Calculated properties

- clean (111) surface of aluminum, B atom (in BH2; bonded to 2 H, and to 3 Al of the surface) of the adsorbed product of the step BH3 → BH2* + H*, adsorbate coverage of 0.91 per nm²: r²SCAN on r²SCAN+rVV10 geometries (remark: the product may have lower forms) Bader charge on B in the ground state -0.55 e, Bader charge of B with the core hole (hole charge included) -1.54 e, Bader electrons gained by the adsorbate upon core-hole creation (overestimates the charge transfer) 0.78
- h-boron nitride (space group #194), B–Si defect pair (B_N–Si_B), using measured cell parameters, net charge -1: DFT (r2SCAN) Bader partial charge q on one boron atom lying 0.9 Å from the defect center -0.41 e, average partial charge from Bader analysis of 2 boron atoms 1.7 Å away from the defect center 0.99 e, average partial charge from Bader analysis of 2 nitrogen atoms 2.4 Å away from the defect center -2.27 e, average partial charge from Bader analysis of 2 nitrogen atoms 2.6 Å away from the defect center -2.23 e, average partial charge from Bader analysis of 2 boron atoms 2.8 Å away from the defect center 2.22 e, average partial charge from Bader analysis of 2 nitrogen atoms 2.9 Å away from the defect center -2.22 e